Simulation summary

1. tetragonal Cu₄RbS₃ (P4/mmm): DFT-PBE unit-cell edge length a 3.941 Å, lattice parameter c 9.541 Å; vs experimental value: a = 3.928, c = 9.43 Å (KCu4S3 type, single crystal, X-ray diffraction)
2. M-type LuTaO4 (C2/c): DFT-PBE unit-cell edge length a 6.939 Å, b-axis length 10.88 Å, lattice parameter c 5.050 Å
3. rhombohedral yttrium(III) oxide (Y₂O₃) (R3̄c): DFT-PBEsol unit-cell edge length a 5.753 Å, lattice parameter c 14.94 Å, density 5.254 g/cm3, mean distance to the closest neighbouring atom 2.223 Å, shortest interatomic distance 2.223 Å; vs experimental value: Y2O3 (cubic, Ia-3): density 5.03 g/cm³ (X-ray density)
4. CrTaO4 (I41md): DFT-PBEsol unit-cell edge length a 6.574 Å, lattice parameter c 5.966 Å, density 7.650 g/cm3, mean distance to the closest neighbouring atom 1.942 Å, Ta–neighbour distance averaged over the 6 closest atoms 1.987 Å
5. hexagonal AlTi₄GeC₂ (P6̄m2), mercury on the aluminum site (Hg_Al), 1 in every 4, with -1.2% equibiaxial strain parallel to (0001) in the ordered crystal's frame: DFT-PBE unit-cell edge length a 3.041 Å, lattice parameter c 13.55 Å, mean dopant-site bond length (CN = 12) 2.986 Å, ΔV_atom/V_atom 0.658 %
6. monoclinic Sn₄CuAu₃ (C2/m): DFT-PBE unit-cell edge length a 13.31 Å, b-axis length 4.385 Å, lattice parameter c 7.549 Å, density 10.33 g/cm3, mean distance to the closest neighbouring atom 2.763 Å, cell angle beta (conventional cell) 124.5 degrees
7. Ti2PdZn (P4/mmm): DFT-PBEsol unit-cell edge length a 3.188 Å, lattice parameter c 5.943 Å, density 7.354 g/cm3, mean distance to the closest neighbouring atom 2.695 Å, shortest interatomic distance 2.691 Å
8. rock-salt TiN (Fm-3m), Pb substituting for Ti, 1 in 16: DFT-PBE unit-cell edge length a 4.316 Å, mean dopant-site bond length (CN = 6) 2.296 Å, ΔV_atom/V_atom 4.787 %
9. monoclinic AgAuPt₂ (P2/m), gallium on the gold site (Ga_Au), doped with 12.5% gallium: DFT-PBEsol unit-cell edge length a 4.845 Å, b-axis length 2.788 Å, lattice parameter c 4.925 Å, mean dopant-site bond length (CN = 12) 2.776 Å, ΔV_atom/V_atom -0.506 %
10. rhombohedral zinc silicon nitride (ZnSiN₂) (R3m), copper on the zinc site (Cu_Zn), substituted fraction x = 1/7: DFT-PBE unit-cell edge length a 3.071 Å, lattice parameter c 15.74 Å, mean dopant-site bond length (CN = 4) 1.998 Å, ΔV_atom/V_atom -0.623 %
11. wurtzite zinc telluride, indium on the zinc site (In_Zn), (0001)-oriented, in-plane biaxial strain of +0.8%, 1 of 18 sites doped: DFT-PBE unit-cell edge length a 4.395 Å, lattice parameter c 7.215 Å, mean dopant-site bond length (CN = 4) 2.915 Å, ΔV_atom/V_atom 1.008 %
12. monoclinic Ni₄Fe (C2/m): DFT-PBE unit-cell edge length a 7.905 Å, b-axis length 3.541 Å, lattice parameter c 5.588 Å
13. hexagonal GaRu₃ (P6₃/mmc), silicon on the gallium site (Si_Ga), substituted fraction x = 1/6: DFT-PBE unit-cell edge length a 5.449 Å, lattice parameter c 4.338 Å, mean dopant-site bond length (CN = 12) 2.659 Å, ΔV_atom/V_atom -0.632 %
14. monoclinic Al₃As₂Sb (Cm), beryllium on the aluminum site (Be_Al) (next to 3 As and 1 Sb), substituted fraction x = 1/15: DFT-PBE unit-cell edge length a 7.177 Å, b-axis length 12.47 Å, lattice parameter c 4.085 Å, mean dopant-site bond length (CN = 4) 2.357 Å, ΔV_atom/V_atom -2.049 %
15. monoclinic GaIn₄P₅ (Cm): DFT-PBE unit-cell edge length a 7.191 Å, b-axis length 4.152 Å, lattice parameter c 17.14 Å
16. tetragonal Al₇Ni (I4/mmm), gallium on the aluminum site (Ga_Al) (next to 12 Al), doped with 3.57% gallium: DFT-PBEsol unit-cell edge length a 3.947 Å, lattice parameter c 15.38 Å, mean dopant-site bond length (CN = 12) 2.832 Å, ΔV_atom/V_atom 0.050 %